Computed values

We ran r²SCAN on trigonal Pd4Cu3Al9 (space group P-3m1) and found that its bulk modulus B0 is 139 GPa.
When CaPbBi2Mn4Al2O16 (space group Pm) is calculated with r2SCAN+U+rVV10, the bulk modulus B0 is 129 GPa.
When orthorhombic Mg3Ag8Be (space group Amm2) is calculated with PBEsol, the bulk modulus B0 is 94 GPa.
We ran r²SCAN on trigonal Sc3Zr6C8 (space group P-3m1) and found that its bulk modulus B0 is 149 GPa.
When CoMn3MoN5 (space group Pnma) is calculated with r²SCAN, the bulk modulus B0 is 224 GPa.
We ran PBEsol on tetragonal VBO4 (space group I-4) and found that its bulk modulus B0 is 17 GPa.
We ran r²SCAN on Na2LaNdTe4 (space group Cm) and found that its bulk modulus B0 is 33 GPa.
We ran r2SCAN+U on tetragonal GeV2O6 (space group P42/mnm) and found that its bulk modulus B0 is 262 GPa.
When orthorhombic Sm3BCN4 (space group Imm2) is calculated with r²SCAN, the bulk modulus B0 is 167 GPa.
When monoclinic GdAs31Te16Se32 (space group Cm) is calculated with r2SCAN+rVV10, the bulk modulus B0 is 27 GPa.
We ran r²SCAN on monoclinic CsPt8Si8 (space group C2/m) and found that its bulk modulus B0 is 130 GPa.
We ran r²SCAN on orthorhombic TiGe2 (space group Cmcm) and found that its bulk modulus B0 is 116 GPa.
When orthorhombic AgZn2AlO4 (space group Pmn21) is calculated with r²SCAN, the bulk modulus B0 is 139 GPa.
We ran r²SCAN on LiMgZrTaN4 (space group C2) and found that its bulk modulus B0 is 168 GPa.
We ran r2SCAN+rVV10 on cubic ZnInF3 (space group Pm-3m) and found that its bulk modulus B0 is 90 GPa.
We ran r2SCAN+rVV10 on monoclinic Ra2AuI3 (space group P21/m) and found that its bulk modulus B0 is 25 GPa.
We ran r²SCAN on triclinic Te20O41 (space group P1) and found that its bulk modulus B0 is 25 GPa.
We ran r²SCAN on Sc2WAl3 (space group Cmcm) and found that its bulk modulus B0 is 119 GPa.
We ran r²SCAN on trigonal Li6Zn3N4 (space group P-3m1) and found that its bulk modulus B0 is 97 GPa.
When delafossite AuAlO2 (space group R-3m) is calculated with r²SCAN, the bulk modulus B0 is 195 GPa.
When MgBeSn2P4 (space group I-4) is calculated with r²SCAN, the bulk modulus B0 is 70 GPa.
When Gd2Pd2O7 (space group Imma) is calculated with r²SCAN, the bulk modulus B0 is 192 GPa.
We ran r2SCAN+rVV10 on Al4Sb2Te3 (space group Imm2) and found that its bulk modulus B0 is 38 GPa.
When Rb2Sr3Cl8 (space group C2/m) is calculated with r2SCAN+rVV10, the bulk modulus B0 is 16 GPa.